Computed values

Calculations on TaVO4 [I4_1md] (at 300 K) with r²SCAN+U yield a force from third-order IFCs as % of that from second-order IFCs at classical thermal displacements of 15, a percentage of the inverse lifetime of heat-carrying phonons due to four-phonon collisions of 6 and a percentage contribution of tunneling to thermal conductivity of 5.
With r²SCAN+rVV10, we obtain for ordered Mg0.5Zn0.5Se [Pmn2_1] (at 300 K) a force from third-order IFCs as % of that from second-order IFCs at classical thermal displacements of 21, a percentage of the inverse lifetime of heat-carrying phonons due to four-phonon collisions of 14 and a percentage contribution of tunneling to thermal conductivity of 1.